{"formula": "rutile (O2Ti)", "case": "vacancy–H defect pair (V_Ti–H_i), charge -3, Cs symmetry, atom: the defect's H, with 1 O as neighbours", "xc": "r2SCAN", "remark": "the perfect host has unstable modes in r2SCAN", "distance H···O (to the nearest acceptor that the O-H faces) [Å]": 2.21, "distance O···O (to the nearest acceptor that the O-H faces) [Å]": 3.07, "angle O-H···O (to the nearest acceptor that the O-H faces) [degrees]": 146}